Relaxed structures from a DFT study of S on N's site at the threading edge (a-type) dislocation in AlN (P63mc)

They can include metastable forms and reference structures, such as a clean host or a free molecule. Learned potentials proposed many of the starting structures, and made any amorphous part.

The defect in the dipole's cell (Al340N339S, charge -1), relaxed in r2SCAN:
680
Lattice="26.4386 0 -0.0002 1.6211 26.9622 -0.0001 0 0 9.9566" pbc="T T T"
Al 18.788 24.641 0.004
Al 20.812 18.848 0.065
Al 20.004 21.988 0.101
N 8.971 9.059 1.824
N 20.803 19.015 1.83
N 23.521 19.033 1.802
N 24.296 21.895 1.827
N 18.93 0.174 1.904
N 22.205 0.153 1.902
N 25.531 0.298 1.897
N 15.607 0.353 1.905
N 2.411 0.466 1.896
N 5.72 0.624 1.899
N 12.289 0.553 1.902
N 9.001 0.672 1.902
N 20.579 2.815 1.898
N 23.818 2.842 1.898
N 17.337 2.884 1.901
N 0.665 2.969 1.898
N 3.981 3.138 1.899
N 14.037 3.057 1.903
N 7.338 3.327 1.903
N 10.686 3.286 1.904
N 19.015 5.506 1.896
N 22.192 5.482 1.894
N 25.382 5.539 1.895
N 15.813 5.615 1.901
N 2.177 5.678 1.9
N 12.536 5.828 1.909
N 5.477 5.898 1.908
N 8.977 6.251 1.934
N 20.655 8.182 1.885
N 23.719 8.195 1.885
N 17.61 8.263 1.887
N 26.77 8.301 1.885
N 14.617 8.435 1.884
N 3.328 8.495 1.881
N 11.737 8.714 1.862
N 6.193 8.784 1.857
N 19.197 10.936 1.877
N 22.18 10.886 1.875
N 25.163 10.962 1.876
N 16.252 11.105 1.88
N 1.669 11.152 1.878
N 13.352 11.346 1.876
N 4.572 11.398 1.873
N 7.474 11.628 1.859
N 10.467 11.607 1.861
N 20.696 13.6 1.865
N 23.65 13.615 1.865
N 17.774 13.772 1.873
N 26.569 13.812 1.871
N 3.04 14.049 1.875
N 14.872 14.01 1.878
N 5.972 14.246 1.872
N 11.954 14.224 1.874
N 8.967 14.306 1.871
N 22.171 16.242 1.852
N 19.27 16.412 1.858
N 25.054 16.452 1.852
N 1.513 16.708 1.873
N 16.385 16.681 1.876
N 4.46 16.892 1.876
N 13.454 16.876 1.878
N 7.456 16.985 1.877
N 10.468 16.98 1.878
N 17.973 19.34 1.866
N 26.347 19.353 1.866
N 2.879 19.532 1.875
N 15.028 19.527 1.88
N 5.909 19.641 1.88
N 12.016 19.641 1.883
N 8.966 19.68 1.882
N 19.969 21.948 1.894
N 16.862 22.101 1.881
N 27.502 22.102 1.867
N 4.237 22.244 1.884
N 7.4 22.327 1.888
N 10.554 22.333 1.89
N 13.706 22.258 1.889
N 22.191 24.388 1.911
N 18.772 24.63 1.914
N 25.6 24.586 1.892
N 2.479 24.769 1.891
N 15.468 24.81 1.9
N 5.748 24.913 1.893
N 12.213 24.949 1.897
N 8.986 24.984 1.895
Al 18.949 1.981 2.478
Al 22.197 1.963 2.477
Al 15.655 2.144 2.482
Al 25.485 2.088 2.478
Al 2.355 2.252 2.478
Al 5.687 2.424 2.478
Al 12.331 2.352 2.481
Al 9.006 2.483 2.479
Al 20.597 4.612 2.48
Al 23.796 4.639 2.479
Al 17.393 4.681 2.481
Al 0.589 4.756 2.481
Al 14.139 4.846 2.485
Al 3.867 4.921 2.483
Al 7.242 5.121 2.498
Al 10.806 5.068 2.51
Al 19.106 7.302 2.483
Al 22.189 7.277 2.482
Al 25.277 7.334 2.482
Al 16.049 7.408 2.486
Al 1.904 7.466 2.485
Al 13.052 7.596 2.489
Al 4.894 7.657 2.487
Al 10.208 7.905 2.491
Al 7.699 7.955 2.497
Al 20.674 9.973 2.48
Al 23.691 9.986 2.48
Al 17.675 10.058 2.482
Al 26.691 10.096 2.481
Al 14.724 10.236 2.481
Al 3.203 10.291 2.48
Al 11.823 10.496 2.477
Al 6.099 10.551 2.478
Al 8.965 10.757 2.476
Al 19.192 12.723 2.477
Al 22.176 12.668 2.475
Al 25.158 12.747 2.477
Al 1.652 12.947 2.476
Al 16.258 12.904 2.478
Al 13.352 13.139 2.478
Al 4.563 13.183 2.477
Al 7.483 13.377 2.481
Al 10.443 13.359 2.481
Al 20.676 15.372 2.471
Al 23.658 15.385 2.475
Al 17.762 15.566 2.477
Al 26.57 15.601 2.473
Al 3.038 15.841 2.476
Al 14.867 15.809 2.478
Al 5.98 16.02 2.479
Al 11.938 16.001 2.481
Al 8.962 16.076 2.481
Al 22.125 17.998 2.471
Al 19.322 18.216 2.468
Al 25.016 18.219 2.483
Al 1.449 18.503 2.473
Al 16.454 18.483 2.477
Al 4.421 18.677 2.476
Al 13.496 18.664 2.48
Al 7.447 18.766 2.478
Al 10.484 18.761 2.479
Al 23.083 20.665 2.533
Al 18.41 21.106 2.473
Al 26.011 21.12 2.475
Al 2.694 21.313 2.468
Al 15.248 21.308 2.473
Al 5.839 21.425 2.472
Al 12.112 21.426 2.475
Al 8.979 21.465 2.475
Al 20.393 23.612 2.501
Al 23.963 23.67 2.475
Al 17.075 23.877 2.472
Al 27.312 23.875 2.469
Al 4.147 24.027 2.471
Al 13.81 24.044 2.474
Al 7.381 24.115 2.474
Al 10.591 24.122 2.475
Al 22.18 26.229 2.476
Al 18.851 26.402 2.487
Al 25.522 26.377 2.475
Al 2.409 26.552 2.474
Al 15.532 26.6 2.477
Al 5.715 26.704 2.474
Al 12.244 26.746 2.476
Al 8.989 26.781 2.475
N 10.242 7.822 4.346
N 7.669 7.857 4.346
N 8.962 10.726 4.333
N 20.668 15.344 4.346
N 23.66 15.371 4.349
N 22.129 17.986 4.319
N 19.267 18.145 4.336
N 23.148 20.727 4.304
N 18.945 2 4.391
N 22.2 1.986 4.388
N 25.488 2.12 4.385
N 15.655 2.163 4.394
N 2.357 2.284 4.387
N 12.323 2.381 4.396
N 5.69 2.452 4.393
N 9.004 2.507 4.394
N 20.598 4.625 4.384
N 17.395 4.694 4.387
N 23.796 4.655 4.383
N 0.586 4.777 4.383
N 3.862 4.944 4.389
N 14.142 4.864 4.392
N 7.248 5.148 4.397
N 10.778 5.108 4.398
N 19.11 7.299 4.375
N 22.19 7.278 4.375
N 25.273 7.334 4.374
N 16.061 7.398 4.374
N 1.889 7.459 4.372
N 4.86 7.631 4.365
N 13.081 7.57 4.368
N 17.669 10.041 4.369
N 20.673 9.962 4.368
N 23.694 9.976 4.368
N 26.695 10.082 4.368
N 14.716 10.212 4.37
N 3.207 10.27 4.367
N 6.102 10.521 4.356
N 11.817 10.466 4.36
N 19.181 12.7 4.361
N 22.177 12.652 4.359
N 25.167 12.732 4.361
N 1.666 12.925 4.365
N 16.239 12.876 4.367
N 13.334 13.113 4.367
N 4.576 13.16 4.364
N 10.432 13.337 4.356
N 7.488 13.355 4.355
N 17.741 15.53 4.362
N 26.58 15.579 4.36
N 3.05 15.82 4.365
N 14.849 15.782 4.368
N 5.988 16.004 4.364
N 11.925 15.982 4.366
N 8.96 16.062 4.364
N 25.011 18.2 4.352
N 1.452 18.485 4.362
N 16.429 18.456 4.367
N 13.485 18.65 4.372
N 4.426 18.667 4.369
N 7.447 18.759 4.371
N 10.479 18.754 4.372
N 18.302 21.104 4.38
N 26.048 21.135 4.367
N 2.708 21.318 4.376
N 15.225 21.312 4.386
N 5.843 21.431 4.378
N 12.106 21.43 4.381
N 8.978 21.47 4.379
N 20.44 23.601 4.416
N 23.979 23.704 4.38
N 17.065 23.907 4.392
N 27.318 23.905 4.383
N 4.151 24.049 4.383
N 7.383 24.133 4.383
N 10.59 24.139 4.385
N 13.805 24.065 4.388
N 22.182 26.252 4.396
N 18.859 26.406 4.403
N 25.528 26.416 4.385
N 2.414 26.587 4.384
N 15.525 26.63 4.393
N 5.719 26.733 4.387
N 8.989 26.804 4.388
N 12.24 26.77 4.39
Al 12.548 5.832 4.946
Al 5.46 5.905 4.941
Al 8.972 6.306 4.866
Al 8.968 9 4.946
Al 22.15 16.265 4.947
Al 20.752 19.123 4.893
Al 20.106 21.681 4.922
Al 18.929 0.182 4.966
Al 22.205 0.171 4.961
Al 25.53 0.326 4.964
Al 15.616 0.355 4.968
Al 2.41 0.494 4.965
Al 5.72 0.645 4.964
Al 12.291 0.571 4.966
Al 9.002 0.689 4.964
Al 20.578 2.827 4.965
Al 17.337 2.897 4.966
Al 23.817 2.861 4.963
Al 0.662 2.993 4.963
Al 14.042 3.073 4.964
Al 3.978 3.163 4.962
Al 7.338 3.349 4.957
Al 10.687 3.311 4.958
Al 19.019 5.513 4.965
Al 22.191 5.491 4.965
Al 15.824 5.621 4.962
Al 25.377 5.551 4.963
Al 2.164 5.69 4.959
Al 20.656 8.18 4.967
Al 23.717 8.194 4.967
Al 17.613 8.256 4.969
Al 26.766 8.297 4.967
Al 14.624 8.42 4.969
Al 3.319 8.481 4.967
Al 6.197 8.746 4.959
Al 11.734 8.681 4.96
Al 19.191 10.926 4.968
Al 22.179 10.881 4.967
Al 25.166 10.955 4.967
Al 1.676 11.136 4.967
Al 16.243 11.088 4.968
Al 13.341 11.324 4.967
Al 4.583 11.376 4.966
Al 7.483 11.6 4.965
Al 10.454 11.578 4.965
Al 20.69 13.593 4.964
Al 23.65 13.613 4.963
Al 17.762 13.755 4.966
Al 26.578 13.798 4.965
Al 3.052 14.029 4.965
Al 14.858 13.99 4.966
Al 5.983 14.228 4.967
Al 11.941 14.204 4.968
Al 8.965 14.291 4.966
Al 19.267 16.404 4.959
Al 25.05 16.441 4.967
Al 1.516 16.693 4.962
Al 16.381 16.663 4.963
Al 4.465 16.878 4.967
Al 13.448 16.86 4.969
Al 7.458 16.975 4.969
Al 10.466 16.969 4.969
Al 23.476 19.062 4.967
Al 17.99 19.322 4.957
Al 26.33 19.351 4.957
Al 2.87 19.525 4.968
Al 15.036 19.517 4.97
Al 5.907 19.638 4.969
Al 12.02 19.636 4.971
Al 8.967 19.677 4.97
Al 24.327 21.899 5.008
Al 16.868 22.112 4.975
Al 27.511 22.114 4.977
Al 4.238 22.255 4.968
Al 7.401 22.335 4.968
Al 10.557 22.34 4.969
Al 13.71 22.265 4.971
Al 22.189 24.391 4.96
Al 18.812 24.571 4.965
Al 25.593 24.614 4.968
Al 2.476 24.796 4.965
Al 15.478 24.824 4.967
Al 5.748 24.934 4.966
Al 8.988 24.999 4.966
Al 12.217 24.963 4.967
N 11.737 8.713 6.84
N 6.193 8.784 6.835
N 8.971 9.059 6.802
N 7.474 11.628 6.838
N 10.467 11.607 6.84
N 20.693 13.59 6.842
N 23.65 13.611 6.841
N 8.967 14.306 6.85
N 22.16 16.214 6.81
N 19.273 16.407 6.84
N 25.033 16.481 6.848
N 20.799 18.984 6.824
N 23.405 19.133 6.825
N 17.989 19.338 6.848
N 26.327 19.366 6.841
N 18.933 0.169 6.883
N 22.207 0.162 6.879
N 15.615 0.336 6.881
N 25.537 0.309 6.875
N 2.412 0.467 6.875
N 12.292 0.548 6.881
N 5.72 0.623 6.878
N 9.002 0.671 6.881
N 20.577 2.815 6.876
N 23.818 2.845 6.876
N 17.337 2.881 6.879
N 0.667 2.972 6.875
N 3.982 3.138 6.877
N 14.04 3.052 6.881
N 7.339 3.327 6.882
N 10.687 3.284 6.883
N 19.014 5.506 6.874
N 22.191 5.482 6.872
N 25.383 5.54 6.873
N 15.813 5.613 6.879
N 2.178 5.68 6.878
N 12.538 5.826 6.887
N 5.478 5.899 6.887
N 8.977 6.251 6.912
N 20.655 8.181 6.863
N 23.719 8.195 6.863
N 17.609 8.261 6.864
N 26.771 8.302 6.863
N 14.617 8.435 6.863
N 3.327 8.497 6.86
N 19.195 10.933 6.854
N 22.18 10.884 6.853
N 25.163 10.962 6.854
N 16.252 11.105 6.858
N 1.667 11.155 6.857
N 13.352 11.346 6.854
N 4.572 11.399 6.851
N 17.774 13.769 6.852
N 26.563 13.823 6.852
N 14.873 14.011 6.856
N 3.039 14.051 6.854
N 5.971 14.246 6.85
N 11.955 14.225 6.852
N 1.508 16.713 6.85
N 16.388 16.683 6.854
N 4.458 16.892 6.854
N 13.455 16.877 6.856
N 7.456 16.985 6.856
N 10.469 16.98 6.856
N 2.869 19.53 6.855
N 15.035 19.528 6.858
N 5.906 19.641 6.86
N 12.019 19.641 6.862
N 8.966 19.68 6.861
Al 21.791 20.559 6.924
N 20.226 21.828 6.886
N 24.335 21.955 6.854
N 16.918 22.093 6.883
N 27.499 22.098 6.876
N 4.235 22.242 6.867
N 7.401 22.326 6.868
N 10.558 22.333 6.87
N 13.721 22.256 6.873
N 22.2 24.399 6.89
N 18.805 24.573 6.881
N 25.613 24.622 6.876
N 2.48 24.772 6.872
N 15.478 24.801 6.879
N 5.748 24.913 6.872
N 12.216 24.947 6.876
N 8.987 24.983 6.874
Al 20.674 15.357 7.443
Al 23.655 15.38 7.441
Al 17.76 15.562 7.448
Al 26.556 15.622 7.446
Al 22.149 17.944 7.413
Al 19.316 18.192 7.429
Al 24.927 18.301 7.406
Al 1.42 18.51 7.444
Al 18.483 21.088 7.422
Al 25.912 21.139 7.405
Al 2.682 21.31 7.445
Al 15.272 21.305 7.449
Al 20.446 23.613 7.432
Al 23.978 23.653 7.421
Al 27.302 23.877 7.439
Al 4.144 24.026 7.449
Al 22.189 26.234 7.447
Al 18.863 26.377 7.447
Al 25.526 26.394 7.449
Al 18.947 1.979 7.456
Al 22.197 1.968 7.454
Al 15.659 2.135 7.457
Al 25.488 2.095 7.455
Al 2.356 2.254 7.456
Al 12.332 2.349 7.459
Al 5.687 2.424 7.456
Al 9.006 2.482 7.457
Al 20.596 4.612 7.458
Al 23.796 4.641 7.457
Al 17.393 4.679 7.459
Al 0.591 4.759 7.459
Al 14.141 4.842 7.463
Al 3.868 4.922 7.461
Al 7.242 5.121 7.476
Al 10.808 5.066 7.488
Al 19.105 7.302 7.461
Al 22.189 7.277 7.459
Al 25.278 7.335 7.46
Al 16.048 7.407 7.464
Al 1.905 7.467 7.463
Al 13.052 7.595 7.467
Al 4.894 7.658 7.465
Al 10.208 7.904 7.47
Al 7.698 7.955 7.475
Al 20.673 9.972 7.457
Al 23.692 9.986 7.457
Al 17.674 10.056 7.46
Al 26.691 10.097 7.459
Al 14.723 10.235 7.46
Al 3.202 10.293 7.458
Al 11.823 10.496 7.455
Al 6.099 10.552 7.456
Al 8.965 10.757 7.454
Al 19.19 12.717 7.454
Al 22.176 12.665 7.451
Al 25.158 12.748 7.452
Al 16.257 12.902 7.456
Al 1.648 12.954 7.454
Al 13.352 13.14 7.456
Al 4.562 13.184 7.455
Al 7.482 13.377 7.459
Al 10.443 13.359 7.459
Al 3.032 15.844 7.452
Al 14.868 15.81 7.455
Al 5.978 16.02 7.457
Al 11.939 16.002 7.459
Al 8.962 16.076 7.459
Al 16.46 18.486 7.45
Al 4.413 18.677 7.453
Al 13.501 18.665 7.457
Al 7.445 18.766 7.456
Al 10.485 18.762 7.457
Al 5.838 21.425 7.452
Al 12.119 21.425 7.454
Al 8.98 21.464 7.454
Al 17.089 23.874 7.451
Al 13.815 24.043 7.454
Al 7.381 24.114 7.453
Al 10.593 24.122 7.454
Al 2.408 26.554 7.451
Al 15.536 26.594 7.455
Al 5.715 26.704 7.453
Al 12.246 26.744 7.455
Al 8.989 26.781 7.454
N 1.89 7.459 9.35
N 4.861 7.63 9.343
N 13.08 7.571 9.347
N 10.242 7.823 9.325
N 7.669 7.857 9.324
N 17.667 10.039 9.347
N 20.671 9.96 9.346
N 23.695 9.974 9.346
N 26.698 10.079 9.346
N 14.715 10.213 9.348
N 3.208 10.27 9.345
N 6.103 10.521 9.334
N 11.817 10.467 9.338
N 8.962 10.727 9.311
N 22.177 12.645 9.337
N 19.176 12.693 9.339
N 25.174 12.722 9.338
N 1.668 12.926 9.342
N 16.238 12.877 9.345
N 13.334 13.115 9.344
N 4.577 13.161 9.342
N 10.432 13.337 9.334
N 7.489 13.356 9.333
N 20.661 15.322 9.324
N 23.673 15.342 9.322
N 17.739 15.533 9.334
N 26.587 15.58 9.333
N 3.05 15.822 9.342
N 14.851 15.785 9.345
N 5.988 16.004 9.342
N 11.927 15.983 9.344
N 8.961 16.063 9.342
N 22.15 17.87 9.281
N 19.298 18.155 9.309
N 25.001 18.21 9.296
N 1.436 18.49 9.341
N 16.456 18.462 9.342
N 4.42 18.667 9.347
N 13.496 18.651 9.35
N 7.447 18.76 9.349
N 10.483 18.754 9.35
S 22.202 20.908 9.316
N 18.455 21.095 9.347
N 25.93 21.118 9.349
N 18.945 2.01 9.368
N 22.201 1.995 9.366
N 25.49 2.124 9.364
N 15.651 2.172 9.369
N 2.357 2.283 9.365
N 12.323 2.381 9.373
N 5.69 2.451 9.371
N 9.004 2.506 9.373
N 20.598 4.628 9.362
N 17.394 4.697 9.365
N 23.797 4.658 9.361
N 0.587 4.778 9.362
N 3.862 4.943 9.367
N 14.14 4.866 9.369
N 7.248 5.147 9.375
N 10.777 5.108 9.376
N 19.109 7.3 9.353
N 22.19 7.278 9.353
N 25.274 7.334 9.352
N 16.06 7.399 9.353
N 2.678 21.312 9.355
N 15.266 21.306 9.358
N 5.836 21.43 9.356
N 12.118 21.429 9.359
N 8.979 21.47 9.357
N 20.418 23.705 9.368
N 23.969 23.735 9.363
N 17.082 23.907 9.371
N 27.302 23.901 9.359
N 4.145 24.046 9.361
N 7.382 24.131 9.362
N 10.592 24.137 9.363
N 13.811 24.061 9.365
N 22.185 26.275 9.373
N 18.85 26.436 9.365
N 25.528 26.433 9.365
N 2.411 26.585 9.363
N 15.527 26.628 9.37
N 5.718 26.731 9.365
N 8.989 26.803 9.366
N 12.241 26.768 9.368
Al 8.972 6.306 9.844
Al 18.926 0.198 9.942
Al 22.205 0.185 9.941
Al 25.532 0.333 9.943
Al 15.61 0.371 9.946
Al 2.409 0.492 9.943
Al 5.72 0.644 9.942
Al 12.291 0.571 9.944
Al 9.002 0.688 9.942
Al 20.578 2.832 9.944
Al 17.335 2.902 9.943
Al 23.819 2.864 9.942
Al 0.664 2.995 9.942
Al 14.039 3.077 9.942
Al 3.978 3.162 9.94
Al 7.338 3.348 9.935
Al 10.686 3.311 9.936
Al 19.018 5.514 9.943
Al 22.192 5.492 9.943
Al 15.823 5.622 9.94
Al 25.378 5.551 9.941
Al 2.165 5.69 9.937
Al 12.547 5.833 9.924
Al 5.46 5.905 9.919
Al 20.655 8.179 9.946
Al 23.718 8.193 9.945
Al 17.612 8.255 9.947
Al 26.767 8.295 9.945
Al 14.623 8.421 9.947
Al 3.32 8.481 9.945
Al 6.197 8.746 9.937
Al 11.734 8.681 9.938
Al 8.968 9 9.924
Al 19.189 10.922 9.947
Al 22.179 10.875 9.946
Al 25.17 10.949 9.946
Al 1.677 11.136 9.944
Al 16.243 11.088 9.947
Al 13.34 11.325 9.945
Al 4.583 11.376 9.944
Al 7.483 11.6 9.943
Al 10.454 11.578 9.943
Al 20.685 13.573 9.945
Al 23.658 13.591 9.944
Al 17.76 13.754 9.944
Al 26.58 13.795 9.94
Al 3.053 14.03 9.943
Al 14.858 13.991 9.945
Al 5.984 14.228 9.945
Al 11.941 14.205 9.946
Al 8.966 14.291 9.945
Al 19.262 16.382 9.943
Al 25.057 16.425 9.926
Al 1.518 16.693 9.94
Al 16.381 16.665 9.944
Al 4.466 16.878 9.945
Al 13.449 16.86 9.948
Al 7.459 16.975 9.947
Al 10.467 16.969 9.948
Al 23.463 18.903 9.939
Al 26.316 19.337 9.939
Al 2.864 19.521 9.944
Al 5.904 19.637 9.947
Al 12.026 19.635 9.95
Al 8.969 19.677 9.948
Al 24.348 21.999 9.917
Al 16.91 22.104 9.947
Al 27.477 22.108 9.927
Al 4.225 22.252 9.943
Al 7.399 22.334 9.945
Al 10.562 22.339 9.946
Al 13.729 22.26 9.946
Al 22.178 24.44 9.946
Al 25.601 24.643 9.937
Al 2.471 24.792 9.941
Al 15.48 24.822 9.949
Al 5.746 24.931 9.943
Al 8.988 24.997 9.944
Al 12.22 24.96 9.945
Al 22.161 16.175 9.952
Al 18.014 19.318 9.952
Al 15.051 19.513 9.951
